Task: estimate the r2SCAN result for Al4CuRh3 (Pmmm).
Answer: C_abs/V of a small sphere in water (400–700 nm) 24 μm²/μm³ and C_abs/V of a small sphere in water (700–1350 nm) 5.9 μm²/μm³

Task: estimate the r2SCAN result for ScSe (scandium monoselenide) (P6_3/mmc).
Answer: C_abs/V of a small sphere in water (400–700 nm) 37 μm²/μm³ and C_abs/V of a small sphere in water (700–1350 nm) 7.2 μm²/μm³

Task: estimate the r2SCAN+rVV10 result for Ca5Sb3 (P63/mcm).
Answer: C_abs/V of a small sphere in water (400–700 nm) 8.2 μm²/μm³ and C_abs/V of a small sphere in water (700–1350 nm) 2.1 μm²/μm³

Task: estimate the r2SCAN result for Pd2SrSi2 (P4/nmm).
Answer: C_abs/V of a small sphere in water (400–700 nm) 39 μm²/μm³ and C_abs/V of a small sphere in water (700–1350 nm) 4.1 μm²/μm³

Q: What does r2SCAN give for MnNi4In (F-43m)?
A: The C_abs/V of a small sphere in water (400–700 nm) is 20 μm²/μm³ and the C_abs/V of a small sphere in water (700–1350 nm) is 4.5 μm²/μm³.

Task: estimate the r2SCAN result for PdRhBaSb2 (P4/nmm).
Answer: C_abs/V of a small sphere in water (400–700 nm) 29 μm²/μm³ and C_abs/V of a small sphere in water (700–1350 nm) 7.5 μm²/μm³

Task: estimate the r2SCAN result for Au2Cu2Pd (Cmc2_1).
Answer: C_abs/V of a small sphere in water (400–700 nm) 21 μm²/μm³ and C_abs/V of a small sphere in water (700–1350 nm) 5.2 μm²/μm³

Task: estimate the r2SCAN result for Mg2Pt5ZnSi2 (P4/mbm).
Answer: C_abs/V of a small sphere in water (400–700 nm) 16 μm²/μm³ and C_abs/V of a small sphere in water (700–1350 nm) 5.1 μm²/μm³

Task: estimate the r2SCAN result for CuPt4Y2Sb3 (P-4m2).
Answer: C_abs/V of a small sphere in water (400–700 nm) 17 μm²/μm³ and C_abs/V of a small sphere in water (700–1350 nm) 7.9 μm²/μm³

Task: estimate the r2SCAN result for MgNi2Al3 (P4/mmm).
Answer: C_abs/V of a small sphere in water (400–700 nm) 16 μm²/μm³ and C_abs/V of a small sphere in water (700–1350 nm) 4.7 μm²/μm³

Task: estimate the r2SCAN+rVV10 result for AgSn2GeAs4 (I-42m).
Answer: C_abs/V of a small sphere in water (400–700 nm) 9.8 μm²/μm³ and C_abs/V of a small sphere in water (700–1350 nm) 6.9 μm²/μm³

Task: estimate the r2SCAN result for MoVC (P3m1).
Answer: C_abs/V of a small sphere in water (400–700 nm) 10 μm²/μm³ and C_abs/V of a small sphere in water (700–1350 nm) 4.1 μm²/μm³

Task: estimate the r2SCAN result for Y3In5 (Cmmm).
Answer: C_abs/V of a small sphere in water (400–700 nm) 15 μm²/μm³ and C_abs/V of a small sphere in water (700–1350 nm) 4.4 μm²/μm³

Q: What does r2SCAN give for Fr2EuF4 (I4/mmm)?
A: The C_abs/V of a small sphere in water (400–700 nm) is 4.1 μm²/μm³ and the C_abs/V of a small sphere in water (700–1350 nm) is 0.95 μm²/μm³.

Q: What does r2SCAN give for ZnAgPdLa (R3m)?
A: The C_abs/V of a small sphere in water (400–700 nm) is 26 μm²/μm³ and the C_abs/V of a small sphere in water (700–1350 nm) is 5.2 μm²/μm³.

Task: estimate the r2SCAN+rVV10 result for PdNiTe6 (R-3).
Answer: C_abs/V of a small sphere in water (400–700 nm) 12 μm²/μm³ and C_abs/V of a small sphere in water (700–1350 nm) 2.9 μm²/μm³

Task: estimate the r2SCAN result for InZn6Cu6 (Immm).
Answer: C_abs/V of a small sphere in water (400–700 nm) 9.4 μm²/μm³ and C_abs/V of a small sphere in water (700–1350 nm) 2.0 μm²/μm³

Task: estimate the r2SCAN result for Cu2YF8 (I422).
Answer: C_abs/V of a small sphere in water (400–700 nm) 2.7 μm²/μm³ and C_abs/V of a small sphere in water (700–1350 nm) 1.1 μm²/μm³

Q: What does r2SCAN give for Bi3GaZr5 (P6_3/mcm)?
A: The C_abs/V of a small sphere in water (400–700 nm) is 14 μm²/μm³ and the C_abs/V of a small sphere in water (700–1350 nm) is 4.7 μm²/μm³.

Task: estimate the r2SCAN result for ZrGe (zirconium monogermanide) (Cmcm).
Answer: C_abs/V of a small sphere in water (400–700 nm) 14 μm²/μm³ and C_abs/V of a small sphere in water (700–1350 nm) 5.5 μm²/μm³

Q: What does r2SCAN give for Zn3Pd2 (R-3m)?
A: The C_abs/V of a small sphere in water (400–700 nm) is 26 μm²/μm³ and the C_abs/V of a small sphere in water (700–1350 nm) is 3.8 μm²/μm³.

Q: What does r2SCAN give for Pb3Mg5Rb2 (I4/mmm)?
A: The C_abs/V of a small sphere in water (400–700 nm) is 10 μm²/μm³ and the C_abs/V of a small sphere in water (700–1350 nm) is 2.8 μm²/μm³.

Task: estimate the r2SCAN result for In4Sc (I4/m).
Answer: C_abs/V of a small sphere in water (400–700 nm) 9.5 μm²/μm³ and C_abs/V of a small sphere in water (700–1350 nm) 3.1 μm²/μm³

Q: What does r2SCAN give for Sc16O15 (R-3m)?
A: The C_abs/V of a small sphere in water (400–700 nm) is 67 μm²/μm³ and the C_abs/V of a small sphere in water (700–1350 nm) is 2.1 μm²/μm³.